First-principles data

crystal & space group & case & method & result \\
\hline
LaYS3 & R3c & - & r2SCAN meta-GGA & crystal density 3.95 g cm⁻³; energy relative to competing phases 54 meV/atom; energy of cohesion 5.81 eV/atom \\
orthorhombic TbPO4 & Cmcm & - & PET-OMat, Reuss's bound at 300 K (on a structure that the potential relaxed and DFT didn't) & MLFF Reuss bound on the bulk modulus at T = 300 K 105 GPa \\
monoclinic La3Ge2Br2Cl & C2/m & without spin polarization & r²SCAN+rVV10 & volume 27.1 A^3/atom \\
trigonal CsCu3S2 & P-3m1 & - & r²SCAN+rVV10 & static k value 6.5 \\
hexagonal NaMgAs & P63mc & - & r²SCAN+rVV10 & heat of formation -0.70 eV/atom \\
tetragonal BaAu2S2 & I41/amd & - & r²SCAN+rVV10 & effective hole mass m_h* along the direction of largest mass 2.60 m_0; VB1–VB2 splitting at the VBM 0.00 eV; minimum energy separation to the next conduction band for states near the CBM 0.00 eV; closest approach in energy of the top valence band to the next lower band around the VBM 0.00 eV \\
orthorhombic MgAl2B4 & Immm & - & DFT (PBEsol) & crystal density 3.01 g cm⁻³; density of states at the Fermi level 0.12 per eV per atom \\
NaNbOCl4 & C2 & - & evGW0 from r²SCAN & minimum vertical QP gap in eigenvalue-only self-consistent GW with fixed W (evGW0) 5.19 eV \\